BCl3 adsorbed on bare α-Al2O3(0001), coverage 0.73 per nm², intact; rev-vdW-DF2//r2SCAN+rVV10 (remark: not checked against measurements; at best metastable, as a reacted form is lower in r2SCAN+rVV10; a bond of the surface opens); binding energy to the surface (negative if bound) -1.94 eV
HfCl4 on a-SiO2 with 2.1 Me3SiO and 2.1 OH per nm², coverage 0.69 × 10¹⁴ cm⁻², molecular state; HSE06-D3//r2SCAN+rVV10 (remark: not checked against measurements; distant slab atoms move, so it may depend on the cell's size; one small patch, and a learned potential made the glass; the surface is metastable, as it has a lower form); binding energy to the surface (negative if bound) -1.53 eV
MeSH adsorbed on Mo(110), with half a layer of O in threefold hollows (2×1), coverage 0.89 × 10¹⁴ cm⁻², molecular state; RPBE (remark: not checked against measurements; at best metastable, as a reacted form is lower in r2SCAN+rVV10); binding energy to the surface (negative if bound) -0.30 eV
AlH3(N(CH3)3) adsorbate on Ru(0001); RPBE//rev-vdW-DF2 (remark: the same calculation in rev-vdW-DF2 missed its lab check); ΔE_ads (negative for stable adsorption) -3.03 eV; formation energy referenced to solid Al and gas-phase CH4, NH3 and H2 0.34 eV
CH3I adsorbed on Ni-terminated δ-Ni2Si(100) (axes b < a < c); optB88-vdW//rev-vdW-DF2 (remark: the same calculation in rev-vdW-DF2 missed its lab check); ΔE_ads (negative for stable adsorption) -1.11 eV; formation energy referenced to gas-phase CH4, HI and H2 -0.48 eV
Si(100)-(2×1) with one Cl on each dimer atom and adsorbed NO, coverage 0.85 × 10¹⁴ cm⁻², molecular state; RPBE-D3//r2SCAN+rVV10 (remark: not checked against measurements; the gap nearly closes, so it's sensitive to the cell and method; at best metastable, as a reacted form is lower in r2SCAN+rVV10); binding energy to the surface (negative if bound) -0.10 eV
SiH3N(CH3)2 adsorbed on Si-terminated NbSi2(10-12); RPBE//rev-vdW-DF2 (remark: the same calculation in rev-vdW-DF2 missed its lab check; some starts fell apart, so it may be short-lived); ΔE_ads (negative for stable adsorption) -0.55 eV; formation energy referenced to gas-phase CH4, NH3, SiH4 and H2 1.58 eV
GaEt3 adsorbed on β-Si3N4(0001) with 6.0 F and 6.0 NH per nm², coverage 0.67 × 10¹⁴ cm⁻², molecular state; rev-vdW-DF2//r2SCAN+rVV10 (remark: not checked against measurements); binding energy to the surface (negative if bound) -0.60 eV
SiMe4 adsorbed on bare NiAl(110), coverage 1.08 × 10¹⁴ cm⁻², molecular state; vdW-DF2 (remark: the same calculation in r2SCAN+rVV10 missed its lab check); binding energy to the surface (negative if bound) -0.33 eV
SiH3(NMe2) adsorbed on fluorinated monoclinic ZrO2(-111), with 18.0 F per nm², coverage 0.75 × 10¹⁴ cm⁻², molecular state; HSE06-D3//r2SCAN+rVV10 (remark: not checked against measurements; the surface is metastable, as it has a lower form; a bond of the surface opens); binding energy to the surface (negative if bound) -0.78 eV
adsorbed SiH3(NiPr2) on the hydroxylated (-111) surface of monoclinic HfO2, with 2.3 terminal and 2.3 bridging OH groups per nm², coverage 0.76 × 10¹⁴ cm⁻², molecular state; HSE06-D3//r2SCAN+rVV10 (remark: not checked against measurements); binding energy to the surface (negative if bound) -1.29 eV
TaCl5/NiSi(010) adsorption system, bare substrate, Pnma axes with b < a and b < c, coverage 0.89 × 10¹⁴ cm⁻², molecular state; vdW-DF2 (remark: not checked against measurements; the thin slab distorts; the surface is metastable, as it has a lower form; at best metastable, as a reacted form is lower in r2SCAN+rVV10); binding energy to the surface (negative if bound) -0.70 eV
CHCCHCCF2 on Al-terminated θ-CuAl2(001); RPBE//rev-vdW-DF2 (remark: the same calculation in rev-vdW-DF2 missed its lab check); ΔE_ads (negative for stable adsorption) -2.93 eV; formation energy referenced to gas-phase CH4, HF and H2 8.77 eV
atomic H adsorbed on hydroxylated wurtzite ZnO(0001), with 5.6 bridging OH per nm², 0.92/nm² coverage; rev-vdW-DF2//r2SCAN+rVV10 (remark: not checked against measurements; a self-trapped state could be lower; the gap nearly closes, so it's sensitive to the cell and method; the slab has an unscreened polarization field; a bond of the surface opens); binding energy to the surface (negative if bound) -2.90 eV; binding energy relative to ½ H2 (negative = more stable than ½ H2) -0.47 eV
SF4 adsorption complex on fully NH-terminated TiN(111), the NH sitting in the following N layer positions, coverage 1.08 × 10¹⁴ cm⁻², molecular state; vdW-DF2 (remark: not checked against measurements; an idealized termination); binding energy to the surface (negative if bound) -0.52 eV
H2O adsorbed on Ge(111)-(1×1)-Cl with monolayer Cl termination of the top Ge atoms, coverage 0.80 × 10¹⁴ cm⁻², molecular state; r2SCAN+rVV10 (remark: not checked against measurements); binding energy to the surface (negative if bound) -0.15 eV
H2 adsorbed on the hydroxylated (010) surface of β-Ga2O3 bearing 5.8 terminal OH/nm² and 5.8 bridging OH/nm², coverage 0.73 × 10¹⁴ cm⁻², molecular state; HSE06-D3//r2SCAN+rVV10 (remark: not checked against measurements); binding energy to the surface (negative if bound) -0.12 eV
SiF2I2 on Co/Si-terminated CoSi(100); rev-vdW-DF2 (remark: this method missed its lab check); ΔE_ads (negative for stable adsorption) -1.26 eV; formation energy referenced to gas-phase HF, SiH4, HI and H2 -5.02 eV
HCl adsorbed on bare tetragonal SrTiO3(001), TiO2-ended, coverage 0.83 per nm², intact; r2SCAN+rVV10 (remark: not checked against measurements; the real surface's reconstruction is left out; at best metastable, as a reacted form is lower in r2SCAN+rVV10); binding energy to the surface (negative if bound) -0.20 eV
SiBr2Cl2 adsorbate on the silicon-terminated (111) face of TiSi2 in the C54 structure; RPBE//rev-vdW-DF2 (remark: the same calculation in rev-vdW-DF2 missed its lab check); ΔE_ads (negative for stable adsorption) 0.24 eV; formation energy referenced to gas-phase HCl, SiH4, HBr and H2 -2.44 eV
Cu(111) with adsorbed HCHO and no other surface species or termination layer, coverage 1.14 × 10¹⁴ cm⁻², molecular state; vdW-DF2 (remark: the same calculation in r2SCAN+rVV10 missed its lab check); binding energy to the surface (negative if bound) -0.23 eV
Al(N(CH3)2)F2 adsorbed on Al-terminated Al3Ti(110); rev-vdW-DF2 (remark: this method missed its lab check); ΔE_ads (negative for stable adsorption) -2.50 eV; formation energy E_f with respect to solid aluminum and gaseous CH4, NH3, HF and H2 -3.49 eV
IrF6 adsorbed on Ir(111) precovered with 5.8 CH3 per nm², 1.03 nm² cell; RPBE//rev-vdW-DF2 (remark: the same calculation in rev-vdW-DF2 missed its lab check on clean surfaces); ΔE_ads (negative for stable adsorption) -0.72 eV; E_ads − E_ads(clean surface), positive if weaker 0.49 eV
TiCl4 adsorbed on bare Si0.5Ge0.5(100), with buckled dimers (p(2×2)), coverage 0.82 per nm², intact; r2SCAN+rVV10 (remark: this method missed its lab check; partly dissociated, with a bond stretched by over 18%; one random arrangement of the alloy; at best metastable, as a reacted form is lower in r2SCAN+rVV10); binding energy to the surface (negative if bound) -1.60 eV
SiH3N(CH3)2 surface species on an MoSi2(112) slab (tetragonal, Si-terminated); RPBE//rev-vdW-DF2 (remark: the same calculation in rev-vdW-DF2 missed its lab check); ΔE_ads (negative for stable adsorption) -0.22 eV; formation energy referenced to gas-phase CH4, NH3, SiH4 and H2 1.91 eV
Al(CH3)3 adsorbed on the bare InP(110) surface, coverage 0.68 × 10¹⁴ cm⁻², molecular state; ωB97M-V//r2SCAN+rVV10 (remark: the same calculation in r2SCAN+rVV10 missed its lab check; counts from the monomer, though the vapour can be largely dimers); binding energy to the surface (negative if bound) -1.39 eV
CH3Cl(ads) on Al3Ta(110) with Al termination; optB88-vdW//rev-vdW-DF2 (remark: the same calculation in rev-vdW-DF2 missed its lab check); ΔE_ads (negative for stable adsorption) -0.38 eV; formation energy referenced to gas-phase CH4, HCl and H2 0.44 eV
SiH3Cl on a suspended single layer of MoS2, coverage 0.72 × 10¹⁴ cm⁻², molecular state; rev-vdW-DF2//r2SCAN+rVV10 (remark: not checked against measurements); binding energy to the surface (negative if bound) -0.27 eV
MeOH adsorbed on bare Ta(110), coverage 0.81 per nm², intact; rev-vdW-DF2 (remark: the same calculation in r2SCAN+rVV10 missed its lab check; at best metastable, as a reacted form is lower in r2SCAN+rVV10); binding energy to the surface (negative if bound) -0.91 eV
Hf bearing 4 N(CH3)2 ligands, adsorbed on the mixed Hf–N-terminated (100) facet of HfN; RPBE//rev-vdW-DF2 (remark: the same calculation in rev-vdW-DF2 missed its lab check; the program warned about an electronic state); ΔE_ads (negative for stable adsorption) -0.12 eV; formation energy referenced to solid Hf and gas-phase CH4, NH3 and H2 7.41 eV
tricarbonyl(2,3-dimethylbutadiene)ruthenium adsorbed on 4H-SiC(0001), with one OH on each top Si atom, coverage 1.02 × 10¹⁴ cm⁻², molecular state; r2SCAN+rVV10 (remark: not checked against measurements; an idealized termination); binding energy to the surface (negative if bound) -0.64 eV
BH2OC(CF3)(CHC(CF3)(O)) adsorbed on Rh(211); r2SCAN+rVV10//rev-vdW-DF2 (remark: the same calculation in rev-vdW-DF2 missed its lab check; the slab's lower magnetic state isn't used); ΔE_ads (negative for stable adsorption) -3.69 eV; formation energy relative to BH3(g), H2O(g), CH4(g), HF(g) and H2(g) 5.29 eV